DFT results

r2SCAN gives PtPd7 (Cmmm) (+3% uniaxial strain along [001]) a lattice parameter a of 5.459 Å, a lattice parameter b of 10.92 Å, a cell length c of 4.048 Å, a ρ of 12.93 g/cm3, a mean nearest-neighbor separation of 2.725 Å and a shortest Pd nearest-neighbour distance of 2.721 Å. r2SCAN gives SnCu<sub>2</sub>Pd<sub>2</sub> (C2/m, monoclinic) (+3% biaxial strain in the (001) plane) a lattice parameter a of 8.428 Å, a lattice parameter b of 4.149 Å, a cell length c of 5.943 Å, a ρ of 10.17 g/cm3, a mean nearest-neighbor separation of 2.603 Å and a longest Pd bond length in the first coordination shell of 2.899 Å. r2SCAN gives Cu<sub>2</sub>W<sub>3</sub>Ta (Cmmm, orthorhombic) (-1.5% uniaxial strain along [010]) a lattice parameter a of 3.281 Å, a lattice parameter b of 4.210 Å, a cell length c of 12.89 Å, a ρ of 16.03 g/cm3, a mean nearest-neighbor separation of 2.643 Å and a shortest Cu nearest-neighbour distance of 2.631 Å. r2SCAN gives Sr₂HfNiO₆ (#123) a lattice parameter a of 4.015 Å, a cell length c of 7.766 Å, a ρ of 6.746 g/cm3, a mean nearest-neighbor separation of 2.088 Å, a shortest Sr nearest-neighbour distance of 2.681 Å and a longest Sr bond length in the first coordination shell of 2.909 Å.